At the r²SCAN level, Gd3Sb5O12 [I-43m, no. 217] (remark: the magnetic order is undecided) shows a maximum local moment m_max of 6.85 μ_B, a magnetic polarization J of 0.25 T and an energy of the lowest non-ferromagnetic order relative to the ferromagnetic state of -1 meV per magnetic atom. According to the study of a defect in HSE06 (with r2SCAN+rVV10's lattice and size correction), a vacancy on the Cl sublattice in WSeCl4 [I4, no. 79] has a depth of the defect donor level from the conduction band edge (HSE06 hybrid functional) of 0.92 eV and a depth of the deepest anion vacancy level from the nearest band edge (HSE06) of 0.92 eV. At the r²SCAN level, ThCoGe2 [Immm] shows a magnetization M of 0.0 Bohr magnetons per atom. At the the study of doping limits (r2SCAN, against HSE06's band edges) level, In6KSbAs4Te2 [P-4m2, no. 115] shows a p-type pinning level E_pin − E_VBM of 0.20 eV and an n-type Fermi-level pinning position below the conduction band edge of -0.89 eV.